DFT results

Calculations on a B substitutional on Ga complexed with a Ga-on-As antisite defect in zincblende GaAs in F-43m (charge -1, spin 1/2, about Cs symmetry, nucleus: As with 4 Ga at 2.45 to 2.51 Å, 3.95 Å from the atom with the most spin, mean of 2 alike) with HSE06 yield an arsenic-75 quadrupolar coupling constant C_Q of 22.8 MHz, a quadrupole asymmetry parameter of 0.64, a spin density integrated over the atom's Voronoi cell of 0.077 electrons, a N_s↑ − N_s↓ in the atom's PAW sphere of 0.005 electrons, a l = 1 component of the spin population in the atom's PAW sphere of 0.039 electrons and an atomic d spin population ρ_d (PAW sphere) of 0.001 electrons.